{"formula": "hydrogen interstitial (H_i) in amorphous In-Mg oxide with In:Mg = 5:1", "case": "S2 (145-atom structural model)", "xc": "hybrid DFT (HSE06)", "remark": "a learned potential made the glass; the activation energy is too high, to judge by measurements on In-Ga-Zn oxides", "percolation threshold energy for long-range hopping above the most stable site, charge state +1 [eV]": 1.50}
{"formula": "amorphous Ga-Zn oxide (Ga:Zn = 1:2)", "case": "O atom (bonded to 1 Ga and 2 Zn at 1.79 to 1.97 Å), defect-free, quenched sample 5", "xc": "LAK on r2SCAN geometries", "remark": "such values missed their lab check; a learned potential made the glass", "nuclear quadrupole coupling constant C_Q of ¹⁷O [MHz]": 5.06}